When Mo substituting for Ru at the Σ5 (310)[001] symmetric tilt grain boundary in CsCl-type RuAl (substituting for Ru 2.5 Å from the boundary plane, one solute atom per 0.84 nm²) is calculated with DFT (r2SCAN) (remark: not checked against measurements), the E_seg relative to a substitutional site in bulk RuAl (negative if bound) is 0.48 eV.